Computed values

Q: What does r2SCAN give for substitutional C on an O site near the amorphous HfO2/amorphous InGaZn4O7 interface (3.7 Å from interface 1 on the amorphous InGaZn4O7 side) (remark: one site in one model; one charge is only metastable; includes a wider rearrangement of the stack; an unsure charge correction; the same calculation in HSE06 missed its lab check)?
A: The defect level (+5/+4) above E_V of a-InGaZn4O7 is -2.40 eV.

Q: What does r²SCAN+rVV10 give for a free-standing (011) film of 4 cation layers cut from polar orthorhombic (Pca21) ZrO2 (polar axis c, with 3 H2O taken up on each face and 1 × (H⁺ taken off on the positive face and H⁺ added on the negative face) per 38 Å² cell) (remark: not checked against measurements; some molecules are loosely bound and turn easily; sensitive to the arrangement of H)?
A: The E_vac at the face with positive polarisation charge referenced to E_vac at the face with negative polarisation charge is -0.75 eV.

Task: estimate the PBEsol result for He at an interstitial site in MgO (in the lowest-lying minimum on its diffusion path) (remark: not checked against measurements).
Answer: elastic dipole P at charge 0, with P_ij = P δ_ij (positive for expansion of the host) 6.6 eV

Task: estimate the HSE06 result for In on Si's site next to interstitial Ni in diamond cubic Si [Fd-3m] (net spin 1 μB at charge 0 and 0 μB at charge -1, in a metastable form at charge 0) (remark: from an extrapolated curve; such barriers missed their lab check, and real ones can be far lower).
Answer: classical barrier for hole capture at charge state -1 (configuration-coordinate diagram) 0.12 eV

Task: estimate the r²SCAN with half a core hole result for an O atom (neighbours Ga at 1.85 Å (which has 4 O), Ga at 2.00 Å (5 O), In at 2.10 Å (6 O)) in amorphous In-Ga-Zn oxide (In:Ga:Zn = 2:3:1) (defect-free, quenched sample 8, 1 eV broadening, energy scale calibrated to ZnO's measured peak) (remark: not checked against measurements; a learned potential made the glass).
Answer: maximum cross-section σ_max of the 1st of 2 O K-edge absorption peaks 1.18 Mb and maximum cross-section σ_max of O K-edge absorption peak 2 of 2 0.74 Mb

Task: estimate the HSE06 on r²SCAN geometries result for an O atom (bonded to 2 In and 1 Ga; 2.98 Å from the defect) at interstitial H (charge +1; as a hydroxyl; nearest metals Ga at 2.5 Å, In at 2.5 Å, In at 2.6 Å, In at 2.6 Å and In at 3.1 Å) in amorphous In-Ga oxide (In:Ga = 3:1) (remark: such values missed their lab check; a learned potential made the glass).
Answer: ¹⁷O quadrupolar coupling constant C_Q 5.73 MHz

Task: estimate the r²SCAN+rVV10 result for an N atom (in a molecule with no bond to the surface; bonded to 2 C and Si; accepting an H bond from N; one of 3 alike) of intact adsorbed SiH(NMe2)3 on (0001) face of beta-Si3N4 bearing 6.0 NH2 and 6.0 NH species per square nanometre (surface coverage 0.67 nm⁻²).
Answer: nitrogen–carbon bond length 1.45 angstrom, nitrogen–silicon bond length 1.72 angstrom, H···A contact length of the accepted hydrogen bond (D = N) 2.27 angstrom and height h above the top non-H atom of the adsorbate-free slab 3.0 angstrom

Task: estimate the ωB97X-D3(BJ) result for gaseous Zr(NCO)(NMe2)3⁻ (doublet, anion of: tris(dimethylamido)(isocyanato)zirconium).
Answer: Hirshfeld spin population ρ_s of each NMe₂ ligand 0.06

Q: What does DD-r²SCAN give for a Ga-on-Al substitution paired with a S-on-N substitution in AlN (ground-state structure at each charge state q) (remark: not checked against measurements)?
A: The Ω_rel for q = -1 with E_F at the valence-band maximum is 19.7 Å^3, the ΔV_rel (q = -1, E_F = E_C) is 12.6 Å^3, the gradient of formation energy against tensile biaxial strain, (001) plane, charge -1, p-type limit (E_F at VBM) is -435 meV/%, the strain derivative of the defect formation energy for uniaxial stress along [100] (tensile strain positive), charge state -1, E_F at the VBM, minimum over defect orientations is -155 meV/% and the upper limit over orientations of the formation energy vs. tensile strain slope, uniaxial stress along [100], charge -1, Fermi energy at the valence band edge is -154 meV/%.

Task: estimate the r²SCAN molecular dynamics result for a lattice Si atom given an initial recoil energy in SiO2 (low-quartz structure, struck atom bound to 4 O, 0 K box of 180 atoms, launched with 35.7 eV of kinetic energy ca. 3° off the [10-10] direction and 50° off a direct hit on a bonded atom, O lying 4.0 Å ahead at a lateral offset of 1.0 Å, one simulation).
Answer: time of maximum potential energy 31.3 fs, recoil atom displacement at peak potential energy 3.29 angstrom, closest approach between any two oxygen atoms in the cell 2.16 angstrom, minimum O–Si distance reached in the cell 1.34 angstrom and closest approach between any two silicon atoms in the cell 1.84 angstrom

Q: What does harmonic transition-state theory on optB88-vdW//rev-vdW-DF2 give for HCHO* → CH2* + O* on the N-terminated ε-TaN(10-11) surface (remark: the same calculation in rev-vdW-DF2 missed its lab check on barriers)?
A: The log10 of the forward rate constant in s⁻¹ at 200 °C is 5.8, the log10 of the forward rate constant in s⁻¹ at 300 °C is 7.1, the log10 of the forward rate constant in s⁻¹ at 400 °C is 8.0, the log10 of the backward rate constant in site⁻¹ s⁻¹ at 300 °C and unit coverages is -6.7 and the log10 of the probability of reaction per surface impingement from the gas at 300 °C is 0.0.

Q: What does RPBE//r²SCAN+rVV10 give for the etch step O3(g) → O (on 1 S) + O2 (near the surface, with no covalent bond to it) (O3 breaking its O-O bond) on single-layer MoS2 sheet (lateral cell area of 1.40 nm²) (remark: not checked against measurements; a spin crossing wasn't calculated)?
A: The ΔE‡ relative to the adsorbed state is 0.70 eV, the E_TS relative to the separated reactants is 0.80 eV and the overall activation energy, taken as the largest climb from any state to a later one is 0.80 eV.

Q: What does rev-vdW-DF2 give for SiH(CH3)3 adsorbed on the Mo(110) surface precovered with 5.3 × 10^14 I atoms/cm² (simulation cell of 1.12 nm² in the surface plane)?
A: The internal C-Si bond length of the adsorbate is 1.88 angstrom and the internal Si-H bond length of the adsorbate is 1.50 angstrom.

Task: estimate the HSE06 result for Er on Ti's site in anatase TiO2 [I41/amd].
Answer: Er dopant offset from the lattice site at q = +1 0.20 angstrom

Q: What does ωB97M-V/SMD//B3LYP-D4 give for the aqueous reaction NH2OH + Ge(SiH3)4 → Ge(ONH2)(SiH3)3 + SiH4 (undissociated molecules at 1 mol/L in pure water, no explicit solvent) (remark: checked against only a few measurements)?
A: The Gibbs free energy of reaction at 25 °C is 20.2 kJ mol⁻¹ and the change in electronic energy on reaction is 28.5 kJ mol⁻¹.

Task: estimate the HSE06-D3(BJ)//r²SCAN+rVV10 result for the reaction CH3* + H* → CH4(g) (recombinative desorption) at two bonded surface atoms (Ga-CH3 and As-H) on otherwise uncovered (110) GaAs at a lateral lattice strain of +1.5% (1.39 nm² slab cell) (remark: not checked against measurements).
Answer: net reaction energy to the desorbed, separated products -0.06 eV, reaction energy to the adsorbed products, before desorption -0.28 eV and desorption energy E_des (gaseous product) 0.23 eV